{"compound": "W replacing Si at the (112)[1-10] STGB in C11b MoSi2", "system": "substitutional at the most open Si site, one solute per 0.82 nm²", "method": "DFT (r2SCAN)", "remark": "not checked against measurements", "E_seg relative to a substitutional site in bulk MoSi2 (negative if bound) [eV]": -1.12}